DFT results

Crystal  Space group  Case  Functional  Formation energy [eV]
ordered Y₃Sc₀.₅In₀.₅N₄  P2/m  neutral In(Y) (site 3 of 4), 32-atom supercell, referenced to the pure elements  GGA-PBEsol  4.14
KBrF₄  I4/mcm  neutral Va(F), 24-atom supercell, referenced to the pure elements  GGA-PBEsol  2.64